DFT results

Formula & Symmetry & Case & Functional & Remark & Result \\
\hline
Sc$_5$PtNi$_4$ & P4/mmm, no. 123 & - & r2SCAN & - & cell length a 3.190 Å; c 15.76 Å; mass density 6.777 g/cm3; mean nearest-neighbour (NN) spacing 2.745 Å; minimum interatomic distance 2.734 Å \\
LuIrSn & P-62m & (10-10) surface, 19.3 Å film & HSE12 & - & E$_{vac}$ − E$_F$ 3.85 eV \\
Ge$_3$SeTe$_2$ & P3m1, no. 156 & (11$\bar{2}$0) face, slab thickness = 4.1 Å & HSE06 & - & calculated E$_g$ 1.34 eV \\
La3GeS2 & Immm & (001) surface, 18.8 Å film & PBEsol & - & E$_{vac}$ − E$_F$ 2.32 eV \\
Bi$_2$OS$_2$ & Cmme, no. 67 & - & rVV10 & - & cell length a 5.662 Å; cell length b 5.678 Å; c 14.16 Å \\
Ti$_2$AlC MAX phase & - & substitutional Pb on the Ti site (Pb$_\text{Ti}$), 1 of 16 replaced & PBEsol & - & substitutional energy 4.85 eV \\
Au$_3$In$_4$Sn$_2$ & P$\bar{3}$m1, no. 164 & neutral Au on the Sn site (Au$_\text{Sn}$), 36 atoms per supercell & r²SCAN+SOC & - & density of states within about 0.4 eV of the Fermi energy 0.348 states/eV per atom \\
SiTe$_2$ & - & substitutional Sb on the Si site (Sb$_\text{Si}$) in a sheet, 1 of 8 replaced & HSE06 & - & calculated largest eigenvalue gap in the neighborhood of the Fermi level 1.208 eV; calculated energy gap between occupied and unoccupied states 0.000 eV \\
ScSeS & C2/m & (001) surface, 10.1 Å film & PET-MAD-S 1.6 (machine-learned potential) & - & surface energy per unit area 0.37 J/m² \\
Ca2FeMoO6 & P21/c & (010) surface, 5.5 Å film & PBEsol+DMFT & - & long-time d-shell moment in the paramagnet (maximum over sites) 4.666 μ_B; maximum short-time (τ = 0) d-shell moment 4.701 μ_B \\
Rh$_4$PtGa$_5$ & P4/mmm, no. 123 & (1 1 0) face, slab thickness = 8.3 Å & r2SCAN & - & E$_{vac}$ − E$_F$ 4.82 eV \\
KLi$_2$Sb & - & (010) thin film, film thickness ~14 Å, plane indexed on the ordered lattice, In replacing the outermost Li atoms & WC & - & ionization potential (IP) 3.95 eV \\
UPb$_2$TeO$_8$ & P2$_1$/c, no. 14 & (0 0 1) face, slab thickness = 11.9 Å & LDA+U & - & surface energy per unit area 0.76 J/m² \\
Ba$_2$RhNi$_2$ & R$\bar{3}$m, no. 166 & - & v2-sregTM & - & density of states within about 0.2 eV of the Fermi energy 0.782 states/eV per atom \\
Pt2GaSi & P21/m & - & PBEsol & - & calculated E$_g$ 0.00 eV \\
FeMnAl$_2$ & P4/mmm, no. 123 & - & PBEsol+DMFT & - & long-time d-shell moment in the paramagnet (maximum over sites) 2.544 μ_B; maximum short-time (τ = 0) d-shell moment 2.940 μ_B \\
Cs$_4$RhO$_4$ & C2/m, no. 12 & substitutional P on the O site (P$_\text{O}$), 1 of 16 replaced & BLYP & - & total magnetic moment per cell 9.002 μ_B; largest local spin magnetic moment μ$_{spin}$ 1.528 μ_B \\
La$_2$Rh$_3$ZnP$_4$ & P$\bar{4}$m2, no. 115 & neutral missing P atom (v$_\text{P}$) (site 2 of 3), 30 atoms per supercell, pure elements as reference & HSE06 & doubtful: it includes the strain energy of another functional's geometry & formation energy E$_f$ 1.98 eV \\
SiGe & R3m & neutral Si vacancy (site 5 of 8), 48-atom cell & HSE06 & - & calculated energy gap between occupied and unoccupied states 0.000 eV \\
RhZn$_2$Al$_6$ & P$\bar{6}$2m, no. 189 & (10$\bar{1}$0) face, slab thickness = 12.3 Å & PBEsol & - & E$_{vac}$ − E$_F$ 4.53 eV \\
Si$_3$CGe$_2$ & P3m1, no. 156 & (11$\bar{2}$0) face, slab thickness = 7.3 Å & LDA & doubtful: it includes the strain energy of another functional's geometry & surface energy per unit area 0.81 J/m² \\
Li$_3$PTe$_2$Se$_2$ & Pc, no. 7 & - & HSE06 & - & calculated E$_g$ 1.96 eV \\
TiRh$_2$Al$_3$ & P4/mmm, no. 123 & (1 1 0) face, slab thickness = 6.2 Å & r²SCAN+SOC & - & calculated E$_g$ 0.00 eV \\
HfGe$_2$SiO$_8$ & Pm, no. 6 & neutral missing Ge atom (v$_\text{Ge}$) (site 1 of 2), 48 atoms per supercell, pure elements as reference & r²SCAN+D3(BJ) & - & formation energy E$_f$ 12.33 eV \\
RbLi2SbBr6 & R-3, No. 148 & (10-10) facet, 7.9 Å film & HSE06 & - & calculated direct band gap 2.576 eV \\
enargite-type Cu$_3$PS$_4$ & - & substitutional Mn on the Cu site (Mn$_\text{Cu}$) (site 1 of 2), 1 of 12 replaced & mBEEF & - & total magnetic moment per cell 4 μ_B; largest local spin magnetic moment μ$_{spin}$ 3.970 μ_B \\
Ca2PtO4 & Cmmm & N substituting for O (4-fold site), 1 in 16 & SOGGA & doubtful & calculated largest eigenvalue gap in the neighborhood of the Fermi level 0.754 eV \\
VAl$_2$Cl$_8$ & C2/c, no. 15 & - & LDA & - & largest local spin magnetic moment μ$_{spin}$ 2.573 μ_B \\
Y$_2$PtGa$_2$ & C2/m, no. 12 & (0 1 0) face, slab thickness = 8.5 Å & PBEsol & doubtful: the cells may differ in a second way, such as a distortion that only some of them made, so their differences needn't come from the stated change & surface energy per unit area 1.53 J/m² \\
Hf$_8$CN$_5$ & Cm, no. 8 & neutral O interstitial (O$_\text{i}$), 28 atoms per supercell & r2SCAN & - & largest displacement magnitude among host-lattice atoms 0.071 Å \\
Zr$_5$Ge$_4$ & P6$_3$/mcm, no. 193 & substitutional Hf on the Zr site (Hf$_\text{Zr}$) (7-fold site), 1 of 20 replaced & PBEsol & - & substitutional energy 0.27 eV \\
RhSbS & P213 & (001) surface, 6.0 Å film & PBEsol & - & ionization potential (IP) 4.82 eV \\